Computed values

| Crystal | Space group | System | Functional | Remark | Result | expt. |
|---|---|---|---|---|---|---|
| Sc5CoGa4 | P4/mmm | (110) surface, 6.8 Å film | DFT-r2SCAN | - | E_vac − EF 4.0 eV | - |
| HfZr3S6 | C2/m | - | DFT-r2SCAN | - | volume 20 Å³ per atom | - |
| tetragonal SrZnSb2 | P4/nmm | substitutional K on the Sr site, site fraction 1/8 | DFT-r2SCAN | - | cell parameter a 4.381 Å; c-axis length 11.77 Å; mean dopant-site bond length (CN = 12) 3.606 Å; volume change per atom 0.875 % | - |
| cubic V6GeSb | Pm-3 | substitutional Zn on the Ge site, site fraction 1/4 | AM05 | - | density of states within about 0.4 eV of the Fermi energy 1.236 states/eV per atom | - |
| tetragonal CuNiCo6Al4 | I4/mmm | - | PBEsol+SOC | - | density of states within about 0.4 eV of the Fermi energy 0.978 states/eV per atom; largest local spin magnetic moment μ_spin 0.678 μB; maximum absolute site-resolved orbital moment m_orb 0.080 μB | - |
| orthorhombic WCo7Rh | Imm2 | - | MACE-MPA-0 (machine-learned potential) | - | G_Hill 118.2 GPa; Hill Young's modulus EH 300.6 GPa; maximum zone-centre phonon frequency ω_max of the modelled cell 241.3 cm⁻¹; ν_VRH 0.272; longitudinal wave speed cL in a polycrystal 5.851 km/s; vt (polycrystal) 3.275 km/s | - |
| monoclinic Hf4SnS10 | C2/m | 2D sheet, number of layers: 2 | r2SCAN+D3(BJ) | - | hole effective mass mh* harmonically averaged over directions 0.360 m0 | - |
| cubic UNi4Al | F-43m | substitutional In on the Al site, site fraction 1/4 | r2SCAN+SOC | - | energy of substitution 0.7 eV | - |
| orthorhombic GaAl2PAs2(001) | Immm | 17.0-Å-thick slab | r2SCAN+D3(BJ) | - | calculated energy band gap 0.0 eV | - |
| tetragonal Zr2CrIr2CuAl2 | P-4m2 | substitutional In on the Ir site (site 2 of 2), site fraction 1/8 | PBEsol+DMFT | - | maximum long-time d-shell magnetic moment in the paramagnetic phase 3.073 μB; largest instantaneous d-shell magnetic moment 3.414 μB | - |
| cubic TlCl | Fm-3m | - | DFT-HSE06 | - | calculated smallest valence-to-conduction band gap at the same k-point 3.328 eV | TlCl (Pm-3m): smallest direct gap 3.42 eV |
| chalcopyrite AgInSe2 | I-42d | Mo substituting for In, 1 in 8 | BLYP | doubtful: it includes the strain energy of another functional's geometry | energy of substitution 1.9 eV | - |
| orthorhombic Co5NiAl6 | Immm | - | DFT-PBEsol | - | E_form -0.6 eV atom⁻¹ | - |
| tetragonal YCu4Zn2(100) | I4/mmm | 9.5-Å-thick slab | vdW-DF-cx | doubtful: it includes the strain energy of another functional's geometry | surface energy σ 2.0 J m-2 | - |
| triclinic MoWP2O8F2 | P-1 | - | DFT-r2SCAN | - | magnetization M 0.1 μ_B/atom | - |
| Sn2PtS5Se | - | neutral missing Sn atom (next to 6 S) in a sheet, 27-atom cell, μi = μi(pure element) | DFT (LDA) | doubtful: it includes the strain energy of another functional's geometry | energy of formation 4.8 eV | - |
| tetragonal WCo3Al2(110) | P4/mmm | 7.7-Å-thick slab | DFT-PBEsol | - | density of states within about 0.2 eV of the Fermi energy 0.847 states/eV per atom | - |
| CdHgZn2Te4 | Amm2 | neutral Cd-on-Hg antisite, 32-atom cell | r2SCAN+rVV10 | - | calculated widest DOS gap near the Fermi level EF 0.951 eV; calculated energy gap between occupied and unoccupied states 0.951 eV | - |
| TaPtNiCu | I-4m2 | (100) surface, 5.7 Å film | DFT-r2SCAN | - | E_vac − EF 4.8 eV | - |
| RbCu2I3 | Pnma | - | HSE12s | - | calculated smallest valence-to-conduction band gap at the same k-point 3.653 eV | - |
| monoclinic Pd2Au2Cu | C2/m | substitutional Cd on the Pd site (next to 7 Au, 3 Cu and 2 Pd), 25% Cd substitution | DFT-r2SCAN | - | cell parameter a 8.851 Å; lattice parameter b 4.002 Å; c-axis length 8.905 Å; mean dopant-site bond length (CN = 12) 2.846 Å; volume change per atom 2.841 % | - |
| monoclinic Hf2ZrV2Se10 | C2/m | 2D sheet, layer number N = 1 | DFT (LDA) | - | density of states within about 0.2 eV of the Fermi energy 0.589 states/eV per atom; near-EF spin polarization 85.34 %; largest local spin magnetic moment μ_spin 1.292 μB | - |
| CuBiO3 | - | (100) film, about 10 Å thick (on the ordered crystal's own axes) | PBEsol+DMFT | - | maximum long-time d-shell magnetic moment in the paramagnetic phase 0.329 μB; largest instantaneous d-shell magnetic moment 0.846 μB; quasiparticle mass renormalisation 1.734 | - |
| cubic NbGe(001) | P213 | 7.6-Å-thick slab | DFT-HSE06 | doubtful: it includes the strain energy of another functional's geometry | surface energy σ 1.9 J m-2 | - |
| SnGe | P3m1 | neutral Ge vacancy (site 1 of 6), 36-atom cell | DFT-PBEsol | - | mean outward NN displacement Δr around the defect -0.484 Å; displacement d_max of the most displaced host atom 1.890 Å | - |
| monoclinic MgAu2O4 | C2/c | neutral Mg-on-Au antisite, simulation box of 28 atoms | optPBE-vdW | doubtful: the moment doesn't fit the electron count, so bands are partly filled on this k-mesh | total spin magnetic moment of the cell 0.780 μB; largest local spin magnetic moment μ_spin 0.080 μB | - |
| Sr3Ga3N5 | P-1 | neutral N vacancy (site 2 of 5), 44-atom cell | DFT-PBEsol | - | total spin magnetic moment of the cell 0.998 μB; largest local spin magnetic moment μ_spin 0.067 μB | - |
| tetragonal Pt3Cu4 | I4/mmm | - | HISS | - | density of states within about 0.2 eV of the Fermi energy 0.296 states/eV per atom | - |
| hexagonal Ti4SbN2S | P-6m2 | - | DFT-r2SCAN | - | density of states within about 0.2 eV of the Fermi energy 0.475 states/eV per atom | - |
| monoclinic La4Ir3RhAu2 | Cm | - | DFT-PBEsol | - | longitudinal wave speed cL in a polycrystal 3.261 km/s; vt (polycrystal) 1.380 km/s; Debye temperature from elastic constants 164.2 K | - |
| tetragonal Mg2RhAu | P4/mmm | substitutional Zn on the Au site, site fraction 1/8 | DFT-r2SCAN | - | density of states within about 0.4 eV of the Fermi energy 0.292 states/eV per atom | - |
| ScIn | P4/mmm | Hf substituting for Sc, 1 in 16 | DFT-PBEsol | - | energy of substitution 0.7 eV | - |